Calculated properties

B1 magnesium monoxide, Na substituting for Mg (NaMg), in its lowest form at each charge by HSEsol (remark: the supercell may bias an open shell's anisotropy; not checked against measurements) => lowest principal value of the elastic dipole (positive if it expands the crystal) (charge 0) 3.1 eV, middle principal value of the elastic dipole (positive if it expands the crystal) (charge 0) 5.6 eV, highest principal value of the elastic dipole (positive if it expands the crystal) (charge 0) 7.8 eV